Simulation summary

- Li₄SrP₂ (R3̄m, No. 166), interstitial P (Pᵢ): HSE06 (remark: further charges may be stable) (0/3+) transition level above the valence band 0.34 eV, (0/3+) transition level below the conduction band 1.31 eV, (−/0) acceptor level above the valence band 0.46 eV, (−/0) acceptor level below the conduction band 1.20 eV
- Y₃ScO₆ (R3̄, No. 148), Y-on-Sc antisite (Y_Sc), Wyckoff position 3b at (0, 0, 0.5): DD-RSH-CAM (−/0) acceptor level above the valence band 6.86 eV, (−/0) acceptor level below the conduction band 0.68 eV, (2−/−) double acceptor level above the valence band 7.07 eV, (2−/−) double acceptor level below the conduction band 0.48 eV